{"formula": "Sn₄Au₃NiSr₂", "sg": "P4̄m2, tetragonal", "xc": "r²SCAN", "theoretical VBM–CBM gap [eV]": 0.0}
{"formula": "ordered BaZnGe₀.₅Si₀.₅", "sg": "P6̄m2, hexagonal", "xc": "r²SCAN", "theoretical VBM–CBM gap [eV]": 0.0}
{"formula": "PaI₂Br₂", "sg": "Pbam, orthorhombic", "xc": "r2SCAN+rVV10", "theoretical VBM–CBM gap [eV]": 0.3}
{"formula": "yttrium chromate(V)", "sg": "P2₁/c, monoclinic", "xc": "HSE06", "theoretical VBM–CBM gap [eV]": 2.2}